Simulation summary

elementary step *Ni(CH3C(O)CHC(CH2)O)(acac) → *Ni(acac) + *CH3C(O)CHC(CH2)O over Ni(111), acac: acetylacetonate by rev-vdW-DF2 => Ni-O distance in the transition state (breaking bond) 2.53 Å, magnitude of the transition state's imaginary frequency (rigid slab) 47 cm-1, net Bader charge on the adsorbate in the transition state -0.99 e, zero-point correction to the forward barrier -0.03 eV
reaction Ni(CH3C(O)CHC(CH2)O)(acac)* → Ni(acac)* + CH3C(O)CHC(CH2)O* on Si-terminated NiSi2(111), acac: acetylacetonate by rev-vdW-DF2 (remark: the barrier may be too low, as DFT didn't follow the whole path; the barrier may be far too high, as the path may not begin at the reactant's lowest pose) => Ni-O distance in the transition state (breaking bond) 2.24 Å, magnitude of the transition state's imaginary frequency (rigid slab) 98 cm-1, net Bader charge on the adsorbate in the transition state -1.91 e, zero-point correction to the forward barrier -0.03 eV